{"compound": "CrBe4Al", "space_group": "R3m", "method": "DFT-PBEsol", "magnetic moment [μB/atom]": 0.0}